First-principles data

HSE06 run on In2TeS4 (I4/m, tetragonal) finished: calculated smallest direct band-gap energy E_g,dir = 2.71 eV, calculated E_gap with SO coupling = 2.42 eV, calculated min. direct gap (incl. SOC) = 2.73 eV
r2SCAN run on pyrochlore bismuth zirconate finished: K_0 = 166 GPa